Simulation summary

| Crystal | Case | Functional | Remark | Result |
|---|---|---|---|---|
| clean Ge(001)-2x1 with its in-plane lattice constant changed by +1.5% | reaction BH3(g) → BH2* + H* (dissociative adsorption) at the two atoms of one dimer (bare Ge and bare Ge), slab model with a 2.64 nm² lateral cell | r2SCAN+rVV10 | other bonds change too | difference in zero-point energy between the product and the separated reactants (product minus reactants) 0.06 eV |
| Si0.5Ge0.5(100)-(2×1) with its dimer atoms each bearing one F | etch step (*Ge)SiF3 + F(g) → *Ge• + SiF4(g) (F• breaking the last Si-Ge back bond, from the Si side; once the site has reacted with 2 F2), initial first coordination shell of one Si: F at 1.56, 1.59, 1.59 Å and Ge at 2.36 Å, in-plane cell area 1.22 nm² | r2SCAN+rVV10 | one random arrangement of the alloy | ΔZPE of reaction (separated reactants → separated products) 0.05 eV |
| otherwise clean Si(001)-2×1 with one P atom substituted at the nearest equivalent top-layer site that is not bonded to the site | reaction Cl* + H* → HCl(g) (recombinative desorption) at neighbouring atoms of two dimers in one row (Si-Cl and Si-H), slab model with a 2.36 nm² lateral cell | r2SCAN+rVV10 | - | ZPE contribution to the reaction energy, taken to the separated products -0.08 eV |
| otherwise H-terminated Si(001)-(2×1) | reaction C(CH3)3* → H* + CH2C(CH3)2(g) (β-hydride elimination; the group's β H atom goes to the Si atom that bore the alkyl) at the two atoms of one dimer (Si-C(CH3)3 and Si-H), slab model with a 2.36 nm² lateral cell | r2SCAN+rVV10 | - | ZPE contribution to the reaction energy, taken to the separated products -0.17 eV |
| H-covered 4H-SiC(0001) with bilayer steps, apart from the reacting sites | reaction H(g) + SiH2Cl* → SiH2* + HCl(g) (abstraction by a radical) at a surface C atom at a step's edge, C-H at a neighbouring site, 2.62 nm² periodic surface cell | r2SCAN+rVV10 | other bonds change too | ΔZPE of reaction (separated reactants → separated products) 0.16 eV |
| hydroxylated monoclinic HfO2(001), with 7.6 bridging OH per nm² | reaction O-H* + (O)2HfCl2* → (O)3HfCl* + HCl (later ligand exchange; following O-H* + HfCl4 → O-HfCl3* + HCl and then O-H* + O-HfCl3* → (O)2HfCl2* + HCl; the grafted Hf is bonded to three O of the surface; one surface proton has also moved), 1.06 nm² cell | r2SCAN+rVV10 | may be largely strain | ZPE contribution to the reaction energy, taken to the separated products -0.14 eV |
| OH-covered a-SiO2 with 4.1 OH nm⁻² | reaction O-H* + (O)2SiCl2* → (O)3SiCl* + HCl (later ligand exchange; following O-H* + SiCl4 → O-SiCl3* + HCl and then O-H* + O-SiCl3* → (O)2SiCl2* + HCl; the grafted Si is bonded to two O of the surface), slab model with a 1.45 nm² lateral cell | r2SCAN+rVV10 | may be largely strain; one patch of a glass that a learned potential made | ZPE contribution to the reaction energy, taken to the separated products -0.13 eV |
| Nb(110) with 3.3 Br per nm² on its terrace | etch step *NbBr2 + *Br → NbBr3(g) (the Nb is an adatom, and takes Br from the terrace), 1.23 nm² cell | r2SCAN+rVV10 | the open-shell product is less sure | ΔE_ZPE for the reaction to the separated products -0.04 eV |
| β-Si3N4(0001) with 6.0 NH2 and 6.0 NH per nm² | reaction N-H* + MoF6 → N-MoF5* + HF (first ligand exchange), 1.50 nm² cell | r2SCAN+rVV10 | other bonds change too | ΔZPE of reaction (separated reactants → separated products) -0.09 eV |
| β-Ga2O3(010) slab with a fluorinated surface holding 11.6 F per nm² | ligand transfer F* + NbCl5 → Cl* + NbFCl4, which hands Cl to a top Ga atom (originally bonded to 3 F and 2 O), periodic surface cell, 1.37 nm² in area | r2SCAN+rVV10 | the ligand ends on another atom; the surface is metastable, as it has a lower form | ΔZPE of reaction (separated reactants → separated products) 0.00 eV |
| amorphous AlOF | ligand transfer F* + Si(CH3)4 → CH3* + SiF(CH3)3, which hands CH3 to a top Al atom (originally bonded to 4 F and 2 O), periodic surface cell, 1.39 nm² in area | r2SCAN+rVV10 | one site of one small amorphous model; the ligand ends on another atom; the starting site has a lower form | ΔZPE of reaction (separated reactants → separated products) -0.01 eV |
| Ru(0001) at a terrace loading of 1.0 F/nm² | etch step *RuO + *F → RuOF(g) (the Ru is an adatom, and takes F from the terrace), periodic surface cell, 1.01 nm² in area | r2SCAN+rVV10 | the open-shell product is less sure | ΔE_ZPE for the reaction to the separated products -0.05 eV |